Formula & Symmetry & System & Theory & Remark & Result \\
\hline
KCuTe & P-6m2 & (11-20) surface, 19.7 Å film & PBEsol & - & conduction band minimum below the vacuum level 2.70 eV \\
B2 InRh & - & lead-for-indium substitution, 1 in 16 & r²SCAN & - & density of states within about 0.4 eV of the Fermi energy 0.524 states/eV per atom \\
Al2Mn & #70 & - & HSE12 & - & density of states within about 0.4 eV of the Fermi energy 0.403 states/eV per atom; spin polarisation of the electronic states near the Fermi level -34.75 %; largest atomic spin magnetic moment 3.640 Bohr magnetons \\
BaNa2Se4Si & #121 & neutral sodium vacancy, 32-atom cell, from the pure elements & HSE06 & doubtful: it includes the strain energy of another functional's geometry & E_f 3.31 eV \\
AgF12Nb2 & - & oxygen-for-fluorine substitution (site 3 of 6) in a sheet, 1 in 24 & r2SCAN+D3(BJ)-ATM & doubtful & WF 8.45 eV \\
NiRuScSi2(100) surface & #119 & 5.8 Å film & HSE06 & - & density of states within about 0.2 eV of the Fermi energy 0.459 states/eV per atom \\
chalcopyrite AgAlS2 & #122 & bismuth-for-silver substitution, 1 in 8 & MACE-MPA-0+D3(BJ) (machine-learned potential) & - & energy of substitution 1.41 eV \\
Ga2In2La3 & #12 & - & PET-OMat-S (machine-learned potential) & without LO-TO splitting & maximum zone-center phonon frequency (no LO-TO splitting) 216 cm⁻¹ \\
Cr2B & - & (010) film, about 7 Å thick, with Mo for the outermost Cr & LDA & - & net magnetization 0.00 μ_B/atom \\
Nb5Se4 & #87 & aluminum-for-niobium substitution (7-fold site), 1 in 15 & HSE06 & - & density of states within about 0.4 eV of the Fermi energy 0.390 states/eV per atom \\
N3OZr6 & #146 & - & HSE06 & doubtful: it includes the strain energy of another functional's geometry & formation energy per atom -1.74 eV per atom \\
NiAs-type STi & - & gold-for-titanium substitution, 1 in 18 & r2SCAN+SOC & - & density of states within about 0.4 eV of the Fermi energy 0.655 states/eV per atom \\